{"compound": "zinc-blende ZnS", "system": "Ta_Zn", "method": "HSE06", "nearest-neighbor Ta-S distance (charge state +3) [Å]": 2.28, "off-center displacement of Ta (charge state +3) [Å]": 0.05, "nearest-neighbor Ta-S distance (charge state 0) [Å]": 2.36, "off-center displacement of Ta (charge state 0) [Å]": 0.36}